Simulation summary

| compound | space group | system | functional | result |
|---|---|---|---|---|
| FeCoSr$_3$O$_5$ | No. 8 | - | r2SCAN+U | bulk elastic modulus 109 GPa |
| Bi$_4$Ni$_4$Hf$_3$ | No. 121 | - | HSE06 hybrid DFT | computed minimum direct energy gap 1.16 eV; computed E$_g$ (with SOC) 0.57 eV |
| TiAu6 | C2/m | - | r2SCAN meta-GGA | crystallographic density D$_x$ 17.02 g/cm³; energy above the convex hull of competing phases 3 meV atom⁻¹; cohesive energy of the solid 3.82 eV per atom; density of states at the Fermi level 0.34 per eV per atom |
| TaNb3Be4B4 | P-6m2 | (0001) surface | r2SCAN meta-GGA | surface energy γ 3.91 J/m^2 |
| PtO$_7$N$_2$ | No. 14 | - | r2SCAN+rVV10 | chain–chain binding energy E$_{bind}$ 255 meV/Å |
| Nb3Pd4C3 | P3 | - | r2SCAN meta-GGA | formation energy from the elements -0.33 eV per atom |
| TiInMn$_2$Te$_5$ | No. 143 | - | r2SCAN+rVV10 | maximum local moment m$_{max}$ 4.30 Bohr magnetons; spontaneous magnetization 0.00 T; absolute value of the spin polarization at E$_F$ 1 %; ferromagnetic stabilization energy relative to the lowest competing magnetic order -233 meV per magnetic atom |
| MoCr2Mn2 | I4/mmm | - | r2SCAN+rVV10 | maximum local moment m$_{max}$ 3.14 Bohr magnetons; spontaneous magnetization 0.00 T; absolute value of the spin polarization at E$_F$ 0.00 % |